DFT results

La2In (space group Cmcm) by r2SCAN meta-GGA => width of hyperbolic range 0.00 eV, mean interband ε2 from 800 to 2500 nm 47
Mg2ZrIr (space group F-43m) by r2SCAN meta-GGA => reflectance (450 nm) 60 %, reflectance (550 nm) 55 %, reflectance (633 nm) 49 %, reflectance (650 nm) 48 %
Co2NbIn (space group P4/mmm) by r2SCAN meta-GGA => interband ε2 (0.5 eV) 25, interband ε2 (0.75 eV) 20, interband ε2 (1 eV) 26, interband ε2 (1.25 eV) 30, interband ε2 (1.5 eV) 21, interband ε2 (2 eV) 25
La6ZnIn (space group I4/mmm) by r2SCAN meta-GGA => volume 34.1 Å³ per atom
Sc2TiZnO (space group P4/mmm) by r2SCAN meta-GGA => mean Bader charge (Sc) 1.38 e, mean Bader charge (Ti) 0.87 e, mean Bader charge (Zn) -2.03 e, mean Bader charge (O) -1.60 e
La5Rh2Pt2 (space group Cmce) by r2SCAN meta-GGA => nearest neighbours (Rh–Rh) 2.91 Å, nearest neighbours (La–Rh) 3.02 Å, nearest neighbours (La–Pt) 3.06 Å
Sr4CrNb3O12 (space group Im-3m) by r2SCAN+U => plasma frequency 2.43 eV, rms Fermi velocity 3.81 ×10⁵ m/s, resistivity times mean free path 33.7 ×10⁻¹⁶ Ω m², spin polarisation of current -100 %
BaPtZnIn2 (space group P4/nmm) by r2SCAN meta-GGA => interband ε2 (0.5 eV) 62, interband ε2 (0.75 eV) 36, interband ε2 (1 eV) 29, interband ε2 (1.25 eV) 24, interband ε2 (1.5 eV) 25, interband ε2 (2 eV) 16
HfZr2Pt9 (space group P4/mmm) by r2SCAN meta-GGA => shear modulus 114 GPa, Young's modulus 296 GPa, Poisson ratio 0.30, density 18.1 g/cm³, hydrostatic bulk modulus 245 GPa, universal anisotropy index 0.15
BaThTe4 (space group C2/m) by r2SCAN+rVV10 => states at the Fermi level per eV per atom of its element (Ba 5d) 0.018, states at the Fermi level per eV per atom of its element (Th 6d) 0.030, states at the Fermi level per eV per atom of its element (Th 5f) 0.079, states at the Fermi level per eV per atom of its element (Te 5s) 0.004, states at the Fermi level per eV per atom of its element (Te 5p) 0.089
Gd4RuCd (space group F-43m) by r2SCAN meta-GGA => mean Bader basin volume (Gd) 24.0 Å³, mean Bader basin volume (Ru) 32.0 Å³, mean Bader basin volume (Cd) 32.4 Å³
Nd2Ir2O7 (space group Fd-3m) by r2SCAN meta-GGA => Curie Weiss temperature without 4f moments 64 K
MnCoAs2 (space group P-3m1) by r2SCAN meta-GGA => field gradient Vzz (Mn) -4.56 ×10²¹ V/m², field gradient's asymmetry (Mn) 0.00, quadrupole coupling size (Mn) 36.4 MHz, highest NQR line (Mn) 10.9 MHz, field gradient Vzz (Co) 1.58 ×10²¹ V/m², field gradient's asymmetry (Co) 0.00
La3Cu2Ag4 (space group C2/m) by r2SCAN meta-GGA => shear modulus 15.7 GPa, Young's modulus 43.6 GPa, Poisson ratio 0.39, density 7.65 g/cm³, hydrostatic bulk modulus 59.7 GPa, universal anisotropy index 0.64
Zr4MoPd3 (space group P4/mmm) by r2SCAN meta-GGA => colour CIELAB (L*) 78, colour CIELAB (a*) 3, colour CIELAB (b*) 12, colour CIELAB (C*) 12
Ba2Sc2Sb2As (space group I4/mmm) by r2SCAN+rVV10 => mean Bader charge (Ba) 1.22 e, mean Bader charge (Sc) 1.56 e, mean Bader charge (Sb) -1.84 e, mean Bader charge (As) -1.89 e
Fr2NpCl6 (space group P-3m1) by r2SCAN+rVV10 shifted to the HSE06 gap => onset of direct absorption at 1 per μm 4.85 eV, theoretical onset above band gap 1.16 eV, onset of direct absorption at 10 per μm 4.93 eV, direct absorption at 589 nm 0.00 per μm, efficiency of an ideal solar cell 0.5 μm thick by direct absorption 0.1 %
C22H30CdCl2N10O6S2 (space group P-1) by r2SCAN+rVV10 => electron mass (at 5° from [101]) 3.1 m_e, electron mass (at 6° from [10−1]) 12 m_e, electron mass (normal to the ac plane) 46 m_e
V3Fe2Al2 (space group R-3m) by r2SCAN meta-GGA => volume 12.8 Å³ per atom
wurtzite InSb, Sb-121 Moessbauer spectrometry by r2SCAN+rVV10 => isomer shift against InSb (Sb) 0.52 mm/s, quadrupole coupling (Sb) -0.63 mm/s, field gradient Vzz (Sb) 1.43 ×10²¹ V/m², field gradient's asymmetry (Sb) 0.00
Hf5NbN6 (space group C2/m) by r2SCAN meta-GGA => resistivity times mean free path along worst axis 13.5 ×10⁻¹⁶ Ω m²
CrNb2Te2Se4 (space group P1) by r2SCAN+rVV10 => band centre from the Fermi level (filled shells, Te 5p) -2.71 eV, electrons per atom (filled shells, Se 4p) 4.3, band centre from the Fermi level (filled shells, Se 4p) -2.81 eV
SrGaOsO5 (space group C2/c) by r2SCAN meta-GGA => field gradient Vzz (Sr) 10.1 ×10²¹ V/m², field gradient's asymmetry (Sr) 0.37, quadrupole coupling size (Sr) 74.3 MHz, highest NQR line (Sr) 12.2 MHz, field gradient Vzz (Ga) 2.45 ×10²¹ V/m², field gradient's asymmetry (Ga) 0.03
Cs3DyY2Se6 (space group C2/m) by HSE06 hybrid DFT (remark: 4f levels left out) => theoretical band gap 2.61 eV
La8Sb3AsTe4 (space group R-3m) by r2SCAN+rVV10 => absorption of a small sphere in water (400 to 700 nm) 9.6 μm²/μm³, absorption of a small sphere in water (700 to 1350 nm) 15 μm²/μm³
PtAg (space group P-6m2) by r2SCAN meta-GGA => mean Bader basin volume (Pt) 17.4 Å³, mean Bader basin volume (Ag) 14.7 Å³
La4AgSe2S (space group P2/m) by r2SCAN+rVV10 => elastic constant (C46) 17.3 GPa
Sr2FeAlO6 (space group P4/mmm) by r2SCAN+U => mean Bader charge (Sr) 1.62 e, mean Bader charge (Fe) 1.98 e, mean Bader charge (Al) 2.59 e, mean Bader charge (O) -1.30 e
Sc2Mn3Ni (space group P6_3/mmc) by r2SCAN meta-GGA => states at the Fermi level 0.82 per eV per atom
MgAg4Au5 (space group P4/mmm) by r2SCAN meta-GGA => states at the Fermi level per eV per atom of its element (Ag 4d) 0.043, states at the Fermi level per eV per atom of its element (Au 5d) 0.068
Ca2YbRuO6 (space group P2_1/c) by r2SCAN meta-GGA => gap slope with pressure 7.0 meV/GPa, theoretical gap slope with log volume -1.10 eV, theoretical least direct gap slope with log volume -1.11 eV, log moment slope with log volume 0.06, hydrostatic bulk modulus 157 GPa
ScIrCuIn (space group F-43m) by r2SCAN meta-GGA => theoretical band gap 0.00 eV